Computed values

According to ωB97M-V//ωB97X-D3(BJ), the gas-phase dissociative ionization e⁻ + MoCl(OMe) → Mo(OMe) + Cl⁺ + 2 e⁻ (remark: not checked against measurements) has a thermochemical threshold at 0 K of 17.33 eV.
According to ωB97M-V//ωB97X-D3(BJ), the gas-phase dissociative ionization e⁻ + 4-CF3C6H4NH2 → C6H6N⁺ (SMILES Nc1cc[c]cc1) + CF3 + 2 e⁻ (parent molecule: 4-(trifluoromethyl)aniline) has a thermochemical threshold at 0 K of 12.49 eV.
According to r²SCAN-D4//ωB97X-D3(BJ), the gas-phase electron-impact dissociative ionization AlH₂(NH₂) + e⁻ → H⁺ + AlH(NH₂) + 2e⁻ (remark: not checked against measurements) has a thermochemical threshold at 0 K of 17.07 eV.
At the ωB97M-V//ωB97X-D3(BJ) level, the gas-phase dissociative ionization e⁻ + Zr(MeCp)2Me(OMe) → Zr(MeCp)2(OMe)⁺ + CH3 + 2 e⁻ (remark: not checked against measurements) shows a thermochemical threshold at 0 K of 7.96 eV.
According to r²SCAN-D4//ωB97X-D3(BJ), the gas-phase ion-pair formation e⁻ + ZnEt(SH) → ZnEt⁺ + SH⁻ + e⁻ (remark: not checked against measurements) has a thermochemical threshold at 0 K of 8.47 eV.
At the CCSD(T)//ωB97X-D3(BJ) level, the gas-phase ion-pair formation e⁻ + GeHBr3 → GeHBr2⁺ + Br⁻ + e⁻ (remark: not checked against measurements) shows a thermochemical threshold at 0 K of 7.93 eV.
According to B2GP-PLYP-D3(BJ)//ωB97X-D3(BJ), the gas-phase dissociative electron attachment e⁻ + Ti(OMe)2 → Ti(OMe)⁻ + OCH3 (remark: not checked against measurements) has a thermochemical threshold at 0 K of 4.42 eV.
According to CCSD(T)//ωB97X-D3(BJ), the gas-phase ion-pair formation e⁻ + CH2FCF3 → CF3CHF⁺ + H⁻ + e⁻ (parent molecule: 1,1,1,2-tetrafluoroethane) (remark: not checked against measurements) has a thermochemical threshold at 0 K of 13.24 eV.
According to r²SCAN-D4//ωB97X-D3(BJ), the gas-phase dissociative ionization e⁻ + As(tBu)Cl2 → AsCl2⁺ + tBu + 2 e⁻ (remark: not checked against measurements) has a thermochemical threshold at 0 K of 10.84 eV.
According to r²SCAN-D4//ωB97X-D3(BJ), the gas-phase dissociative ionization e⁻ + Se(NHMe)2 → Se(NHMe)⁺ + NHMe + 2 e⁻ (remark: not checked against measurements) has a thermochemical threshold at 0 K of 10.01 eV.
According to PBE0-D3(BJ)//ωB97X-D3(BJ), the gas-phase dissociative electron attachment e⁻ + Zr(SH)4 → Zr(SH)3⁻ (rearranged) + SH (remark: not checked against measurements) has a thermochemical threshold at 0 K of 0.59 eV.
At the ωB97M-V//ωB97X-D3(BJ) level, the electron-induced dipolar dissociation of gaseous CFCl into F⁻ and CCl⁺ (remark: not checked against measurements) shows a thermochemical threshold at 0 K of 10.48 eV.
According to CCSD(T)//ωB97X-D3(BJ), the gas-phase dissociative ionization e⁻ + B(allyl)Cl2 → B(allyl)Cl + Cl⁺ + 2 e⁻ (remark: not checked against measurements) has a thermochemical threshold at 0 K of 17.50 eV.
At the B2GP-PLYP-D3(BJ)//ωB97X-D3(BJ) level, the Cl-loss channel forming GeCl₂(NCO)⁻ in DEA to gaseous GeCl₃(NCO) (remark: not checked against measurements) shows a thermochemical threshold at 0 K of -0.03 eV.
According to PBE0-D3(BJ)//ωB97X-D3(BJ), the gas-phase dissociative ionization e⁻ + Ru(C2Me2)(CO)4 → Ru(C2Me2)(CO)3 + CO⁺ + 2 e⁻ (C2Me2: 2-butyne) (remark: not checked against measurements) has a thermochemical threshold at 0 K of 14.90 eV.
At the ωB97M-V//ωB97X-D3(BJ) level, the gas-phase dissociative electron attachment e⁻ + NMe3 → NMe2⁻ + CH3 (parent molecule: trimethylamine) (remark: not checked against measurements) shows a thermochemical threshold at 0 K of 2.82 eV.
At the ωB97M-V//ωB97X-D3(BJ) level, the gas-phase dissociative ionization e⁻ + Ni(CO)(PF3) → Ni(PF3) + CO⁺ + 2 e⁻ (remark: not checked against measurements) shows a thermochemical threshold at 0 K of 15.89 eV.
At the ωB97M-V//ωB97X-D3(BJ) level, the gas-phase dissociative ionization e⁻ + RuCp(allyl)(CO) → RuCp(CO) + allyl⁺ + 2 e⁻ (remark: not checked against measurements) shows a thermochemical threshold at 0 K of 11.58 eV.
At the ωB97M-V//ωB97X-D3(BJ) level, the gas-phase dissociative electron attachment e⁻ + Si(NMe2)(OMe)3 → Si(NMe2)(OMe)2 + OCH3⁻ (remark: not checked against measurements) shows a thermochemical threshold at 0 K of 3.83 eV.
According to ωB97M-V//ωB97X-D3(BJ), the gas-phase ion-pair formation e⁻ + Hf(NMe2)3(OMe) → Hf(NMe2)3⁺ + OCH3⁻ + e⁻ (remark: not checked against measurements) has a thermochemical threshold at 0 K of 9.07 eV.
According to CCSD(T)//ωB97X-D3(BJ), the electron-induced dipolar dissociation of gaseous NbBr₃ into Br⁻ and NbBr₂⁺ (remark: not checked against measurements) has a thermochemical threshold at 0 K of 8.32 eV.
At the PBE0-D3(BJ)//ωB97X-D3(BJ) level, the gas-phase dissociative electron attachment e⁻ + ZnH(hmds) → Zn(hmds) + H⁻ (hmds: bis(trimethylsilyl)amido) (remark: not checked against measurements) shows a thermochemical threshold at 0 K of 2.77 eV.
At the ωB97M-V//ωB97X-D3(BJ) level, the gas-phase ion-pair formation e⁻ + Al(NEtMe)3 → Al(NEtMe)2⁻ + NEtMe⁺ (rearranged) + e⁻ (remark: not checked against measurements) shows a thermochemical threshold at 0 K of 7.92 eV.
At the r²SCAN-D4//ωB97X-D3(BJ) level, the gas-phase dissociative electron attachment e⁻ + Se(iPr)2 → Se(iPr)⁻ + iPr (remark: not checked against measurements) shows a thermochemical threshold at 0 K of 0.49 eV.